When tialite (TiAl₂O₅) is calculated with TASK, the theoretical energy difference ΔEg between the smallest direct and fundamental band gaps in TASK is 0.23 eV.